Mn_3 cluster supported on a WSe₂ monolayer (lowest-energy 3D or upright configuration) was studied in r2SCAN+rVV10 (remark: the heaped form may be barely stable, or a saddle), where its closest Mn···Mn contact within the cluster equals 2.57 Å, its distance to the nearest surface Se atom equals 2.46 Å, its cluster net charge from Bader analysis equals 1.03 e, its μ_spin(cluster), Hirshfeld equals 3.4 μB and its adhesion energy relative to the free cluster frozen in its supported geometry (positive = bound) equals 1.81 eV.
Within r2SCAN+rVV10, manganese cluster (n = 2) on a bare GaN(101̄0) substrate (lowest-energy 3D or upright configuration) is found to have a closest Mn···Mn contact within the cluster of 2.60 Å, a distance to the nearest surface N atom of 1.98 Å, a cluster net charge from Bader analysis of 0.70 e, a μ_spin(cluster), Hirshfeld of 0.2 μB and an adhesion energy relative to the free cluster frozen in its supported geometry (positive = bound) of 2.80 eV.
Within GGA-PBEsol, a 5-atom Mn cluster on bare cubic TaN(100), distorted (lowest flat-lying form) (remark: a soft, vacancy-free slab, unlike the real crystal) is found to have a closest Mn···Mn contact within the cluster of 2.54 Å, a distance to the nearest surface N atom of 1.87 Å, a cluster net charge from Bader analysis of 0.92 e, a μ_spin(cluster), Hirshfeld of 17.2 μB and an adhesion energy relative to the free cluster frozen in its supported geometry (positive = bound) of 10.63 eV.
a 6-atom Mn cluster on monolayer h-BN (lowest heaped or upright form) was studied in r2SCAN+rVV10, where its closest Mn···Mn contact within the cluster equals 2.51 Å, its distance to the nearest surface N atom equals 2.19 Å, its cluster net charge from Bader analysis equals 0.64 e, its μ_spin(cluster), Hirshfeld equals 2.3 μB and its adhesion energy relative to the free cluster frozen in its supported geometry (positive = bound) equals 1.61 eV.